Task: estimate the r²SCAN result for an O atom (bonded to 2 In and 1 Ga; to 2 In, 1 Ga and 1 Zn without the defect; 3.22 Å from the defect) at an O vacancy holding one H (charge +1; as H on metal; the missing O was bonded to 1 In and 3 Zn; nearest metals Zn at 1.9 Å, Zn at 2.3 Å, In at 2.6 Å, Zn at 2.9 Å and Ga at 3.2 Å) in a-InGaZnO4 obtained at a quenching rate of 270 K ps⁻¹ (remark: not checked against measurements; a learned potential made the glass; includes a lasting rearrangement of the glass; without the cell's charged background, about 0.2 eV higher per unit of positive charge; with the core hole its sign may differ).
Answer: initial-state ΔBE(O 1s) vs. the O mean in the defect-free film -0.47 eV and initial-state ΔBE(O 1s) vs. the same atom without the defect -0.40 eV